According to DFT-r2SCAN, trigonal Mg2ZrRh3 [P-3m1] has a size of the Zr NMR quadrupolar coupling CQ of 12.5 MHz and a highest nuclear quadrupole resonance frequency of zirconium of 3.75 MHz. At the DFT-r2SCAN level, 119Sn Mössbauer spectroscopy of cubic LiZrCoSn [F-43m] shows a Sn IS vs. CaSnO3 or SnO2 of 1.36 mm/s and a Sn quadrupole splitting of 0.00 mm/s. At the DFT-r2SCAN level, tetragonal Ta3Mn2Rh [P4/mmm] (remark: metallic, and in good metals electrons carry most of the heat) shows a ratio of bulk modulus to shear modulus of 2.71, a longitudinal wave velocity of 5.13 km s⁻¹, a speed of sound (transverse waves) of 2.55 km s⁻¹, an average acoustic velocity of 2.86 km s⁻¹, a ΘD of 348 K and an amorphous limit of the lattice thermal conductivity of 0.95 W m⁻¹ K⁻¹. At the DFT-r2SCAN level, CaHfRu6B4 [Pmmm] shows a free-carrier plasma frequency of 3.95 eV, an rms electron group velocity at EF of 3.66 ×10⁵ m/s, a ρλ of 13.4 ×10⁻¹⁶ Ω m², a smallest principal plasma frequency of 2.90 eV, a largest principal plasma frequency of 5.30 eV and a best-axis ρλ of 8.48 ×10⁻¹⁶ Ω m².